Simulation summary

PbK6F8 in No. 148 by r²SCAN => per-atom electron population of the occupied F(2p) states 5.8, mean energy of the filled fluorine 2p states measured from the valence band edge -1.94 eV